First-principles data

formula; symmetry; case; method; remark; highest zone-center phonon [cm-1]
InTlH6; Fm-3m; -; DFT-LDA; without LO-TO splitting; 1539
YAg2Sb; P6_3/mmc, #194; -; PET-OMat-S (machine-learned potential); without LO-TO splitting; 144
Sr2IrPt3Al4; P-4m2, #115; -; PET-OMAD-S (machine-learned potential); without LO-TO splitting; 345
KRhBr6; R-3; -; DFT (PBEsol); without LO-TO splitting; 239
Ni2AuIn; P4/mmm, #123; -; MACE-MPA-0 (machine-learned potential); without LO-TO splitting; 190
Hf3Ru4Al; R-3m, #166; -; DFT (PBEsol); without LO-TO splitting; 279
AlScPt2Ga2; P-3m1, #164; -; PET-MAD-S 1.6 (machine-learned potential); without LO-TO splitting; 302
Na2Hg2GeSn; P-6m2, #187; -; SevenNet-l3i5 (machine-learned potential); "doubtful: it relaxed to a cell whose proportions differ from the given one's by over 8%; without LO-TO splitting"; 166
4H-germanium carbide; -; under uniaxial strain of -3% in the [0001] direction; DFT (PBEsol); without LO-TO splitting; 812
Hf2MoGe2; P4/mbm; -; PET-OMat-S (machine-learned potential); without LO-TO splitting; 276
TaVCo3Cu; R3m, #160; -; HSE06 hybrid DFT; without LO-TO splitting; 437
V4HfSiN2; P-6m2; -; SevenNet-0 (machine-learned potential); without LO-TO splitting; 441
ScRuSn5; P4/mmm, #123; -; PET-OMat-S (machine-learned potential); without LO-TO splitting; 170
Mg5Ag3; Cmmm, #65; -; PET-MAD-S 1.6 (machine-learned potential); without LO-TO splitting; 331
Ca3In2O6; I4/mmm, #139; -; MACE-MPA-0+D3(BJ) (machine-learned potential); without LO-TO splitting; 654
Ni2CuSn; Pmmn, #59; -; PET-OMat-S (machine-learned potential); without LO-TO splitting; 242
UHg2; P6/mmm; -; DFT-LDA; without LO-TO splitting; 124
Hf3AlP; Cmcm, #63; -; DFT (PBEsol); without LO-TO splitting; 457
AgSn4; Ccce, #68; -; HSE06 hybrid DFT; without LO-TO splitting; 145
V2WAl; P42/mmc; -; PET-OMat-S (machine-learned potential); without LO-TO splitting; 384
Pd4InSn2Sb; Pmm2, #25; -; PET-OMat-S (machine-learned potential); without LO-TO splitting; 164
LuNi2TaO6; R3, #146; -; DFT (PBEsol); without LO-TO splitting; 724
Cs2Sc2Bi2S; I4/mmm, #139; -; PET-MAD-S 1.6 (machine-learned potential); without LO-TO splitting; 347
Zr4FeNiAs2; Pm; -; MACE-MPA-0 (machine-learned potential); without LO-TO splitting; 216